Simulation summary

## a-HfO2 with an OH site density of 6.7 sites/nm², reaction HfCl4 → HfCl3* + Cl* at a full inhibitor layer of pinacolborane (bound by HBpin + H* → BC6H12O2* + H2; 3.3 per nm²), less one molecule per cell,, simulation cell cross-section 1.19 nm²
ωB97M-V//r2SCAN+rVV10 results
remark: not checked against measurements; one patch of a glass that a learned potential made
reaction energy before product desorption, relative to the separated reactants: -1.67 eV

## bare copper(111), reaction [C4H9S]* + Co(CO)3(NO) → [C4H9S]Co(CO)2(NO)* + CO at a full inhibitor layer of butanethiol (bound by BuSH → C4H9S* + ½ H2; 6.1 per nm²), less one molecule per cell,, surface cell area 1.48 nm², p = 10 Pa
transition-state theory on r2SCAN+rVV10 results
remark: not checked against measurements; the top may be a constrained point on the way into the layer; with estimated vibrations
activation energy for reaction out of the adsorbed state from the Arrhenius equation at 250 °C: 1.01 eV
base-10 logarithm of the Arrhenius A factor for reaction from the adsorbed precursor state in s⁻¹ at 250 °C: 12.5
log10 of the first-order rate constant for reaction of the adsorbed species, in s⁻¹, at 250 °C: 2.8
log10 of the reverse rate constant in s⁻¹ at 250 °C: 12.2
log10 of the reaction probability per surface collision at 250 °C: -10.3

## clean TiN(100), reaction LaCp3 → C15H14La* + H* (by C-H scission, on the surface's metal atoms; LaCp3 = tris(cyclopentadienyl)lanthanum), simulation cell cross-section 1.16 nm²
RPBE//r2SCAN+rVV10 results
remark: not checked against measurements
reaction energy before product desorption, relative to the separated reactants: 0.86 eV

## α-cristobalite SiO2(101) with 4.9 Si-H per nm², methoxo(methyl)bis(methylcyclopentadienyl)hafnium adsorbed, 1.63 nm² cell
r2SCAN+rVV10 results
Δμz of the cell on adsorption, with z along the outward normal and positive meaning positive end outward: -0.27 e Å
zero-point vibrational energy correction to E_ads: 0.02 eV
molar entropy of adsorption (harmonic) at 250 °C and 1 bar: -198 J/(mol K)